| formula | space group | system | method | remark | result |
|---|---|---|---|---|---|
| In8BiAs9 | Cm | middle one of the dopant pairs | DFT-PBEsol | - | calculated electronic gap between occupied and empty levels 0.117 eV |
| In2Ga4P3Sb3 | P3m1 | point defect Al_Ga (next to 3 P and 1 Sb), 6.25% Al doping | GAM | - | calculated electronic gap between occupied and empty levels 0.000 eV |
| magnesium tetraboride | Pnma | point defect Ru_Mg, 1 in every 8 substituted | B3LYP | doubtful: the moment doesn't fit the electron count, so bands are partly filled on this k-mesh | calculated electronic gap between occupied and empty levels 0.000 eV; total magnetic moment per cell 1.5 μ_B; maximum spin magnetic moment on a single atom 1.001 μ_B |
| Ga4As3Bi | P-43m | point defect Sn_As, 1 in every 12 substituted | DFT (LDA) | - | calculated electronic gap between occupied and empty levels 0.000 eV |
| SrHfV2O8 | P-1 | neutral point defect Va_V, 36-site supercell | DFT-PBEsol | - | calculated electronic gap between occupied and empty levels 1.001 eV |
| 2H-ScCuO2 | P63/mmc | point defect W_Sc, 25% W doping | PBEsol+SOC | - | calculated electronic gap between occupied and empty levels 0.000 eV |
| Ba2CuBiO6 | I4/mmm | - | DFT-PBEsol | - | calculated electronic gap between occupied and empty levels 0.000 eV |
| CdHg4Te5 | I-4m2 | point defect In_Hg (site 2 of 2), 25% In doping | DFT (LDA) | - | calculated electronic gap between occupied and empty levels 0.000 eV |
| MgSn4Te5 | C2/m | In substituting for Sn (site 2 of 2), 1 in 12 | DFT-HSE06 | - | calculated electronic gap between occupied and empty levels 0.000 eV |
| La2CoCrO6 | R-3 | neutral point defect Vac_Cr, 40-site supercell | DFT-PBEsol | - | calculated electronic gap between occupied and empty levels 0.000 eV |
| MgCdHg2Se4 | I-42m | - | DFT-PBEsol | - | calculated electronic gap between occupied and empty levels 0.186 eV; calculated maximum gap around the Fermi energy 0.314 eV |
| pyrite-type lead dioxide | - | point defect Mn_Pb, 1 in every 8 substituted | DFT-r2SCAN | - | calculated electronic gap between occupied and empty levels 0.100 eV |
| silica | I-42d | point defect Sb_Si, 1 in every 16 substituted | DD-RSH-CAM | - | calculated electronic gap between occupied and empty levels 4.564 eV; total magnetic moment per cell 1 μ_B; maximum spin magnetic moment on a single atom 0.159 μ_B |
| MgCdS2 | P-4m2 | point defect Cu_Mg, 1 in every 8 substituted | DSH | - | calculated electronic gap between occupied and empty levels 3.801 eV; total magnetic moment per cell 1 μ_B; maximum spin magnetic moment on a single atom 0.879 μ_B |
| In5AlAs4Sb2 | P1 | neutral Cu interstitial, 24-atom cell | DFT-HSE06 | - | calculated electronic gap between occupied and empty levels 0.000 eV |
| In3Ga2AsSb4 | P1 | Pb substituting for In (next to 1 As and 3 Sb), 1 in 9 | DFT-PBEsol | - | calculated electronic gap between occupied and empty levels 0.000 eV |
| CdZn7S6Se2 | Cm | point defect I_S (site 1 of 6), 1 in every 12 substituted | DFT-HSE06 | - | calculated electronic gap between occupied and empty levels 0.000 eV |
| MgHgSeTe | Pmm2 | Br substituting for Te, 1 in 8 | DFT (LDA) | - | calculated electronic gap between occupied and empty levels 0.000 eV |
| Ge4SSeTe2 | R3m | neutral point defect O_i, 32-site supercell | optB86b-vdW | doubtful: the cells may differ in a second way, such as a distortion that only some of them made, so their differences needn't come from the stated change | calculated electronic gap between occupied and empty levels 0.000 eV |
| SnGeBi2Se5 | Cm | - | DFT-PBEsol | - | calculated electronic gap between occupied and empty levels 0.115 eV; calculated maximum gap around the Fermi energy 0.230 eV |
| InGaAsSb | Pmn21 | neutral Ga vacancy, 32-atom cell | DFT-HSE06 | - | calculated electronic gap between occupied and empty levels 0.000 eV |
| K4MgCdSn2 | P-6m2 | point defect Sr_K (next to 4 K, 3 Mg and 4 Sn), 1 in every 16 substituted | AM05 | - | calculated electronic gap between occupied and empty levels 0.000 eV |
| MgAuF5 | P-1 | - | DSH | - | calculated electronic gap between occupied and empty levels 8.086 eV |
| ε-InSe | P-6m2 | Re substituting for In (site 1 of 2), 25% Re | r2SCAN+rVV10 | - | calculated electronic gap between occupied and empty levels 0.000 eV |
| Mg4Zn3O7 | Imm2 | Cl substituting for O (site 2 of 7), 14.3% Cl | DFT-PBEsol | - | calculated electronic gap between occupied and empty levels 0.000 eV |
| Cu2CdSnS2Se2 | Fmm2 | - | HISS | - | calculated electronic gap between occupied and empty levels 1.488 eV |
| CsNa2Bi | R-3m | - | DFT (LDA) | - | calculated electronic gap between occupied and empty levels 0.000 eV |
| WMo3S6Te2 | P-6m2 | point defect Fe_Mo (next to 6 S), 1 in every 9 substituted | HISS | doubtful: the moment doesn't fit the electron count, so bands are partly filled on this k-mesh | calculated electronic gap between occupied and empty levels 0.000 eV; total magnetic moment per cell 1.778 μ_B; maximum spin magnetic moment on a single atom 3.782 μ_B |
| Cu2HgSiSSe3 | Cm | In substituting for Hg, 12.5% In | BEEF-vdW | - | calculated electronic gap between occupied and empty levels 0.000 eV |
| GeSi3 | P3m1 | point defect Al_Si (site 3 of 6), 1 in every 24 substituted | DFT-HSE06 | - | calculated electronic gap between occupied and empty levels 0.000 eV |
| selenium dioxide | P212121 | point defect N_O (1-fold site), 1 in every 16 substituted | rVV10 | - | calculated electronic gap between occupied and empty levels 0.775 eV |
| Bi2OS2 | P4/nmm | point defect C_S (4-fold site), 25% C doping | HSE06+D3(BJ) | doubtful: the moment doesn't fit the electron count, so bands are partly filled on this k-mesh | calculated electronic gap between occupied and empty levels 0.000 eV; total magnetic moment per cell 1.75 μ_B; maximum spin magnetic moment on a single atom 0.703 μ_B |